Al2BaPt (R-3m) by r2SCAN meta-GGA → interband part of Im ε(ω) at a photon energy of 0.5 eV 25, interband part of Im ε(ω) at a photon energy of 0.75 eV 21, interband part of Im ε(ω) at a photon energy of 1 eV 23, interband part of Im ε(ω) at a photon energy of 1.25 eV 20, interband part of Im ε(ω) at a photon energy of 1.5 eV 11, interband part of Im ε(ω) at a photon energy of 2 eV 6.7
InNiSc (P-62m) by r2SCAN meta-GGA → interband part of Im ε(ω) at a photon energy of 0.5 eV 33, interband part of Im ε(ω) at a photon energy of 0.75 eV 33, interband part of Im ε(ω) at a photon energy of 1 eV 31, interband part of Im ε(ω) at a photon energy of 1.25 eV 24, interband part of Im ε(ω) at a photon energy of 1.5 eV 24, interband part of Im ε(ω) at a photon energy of 2 eV 25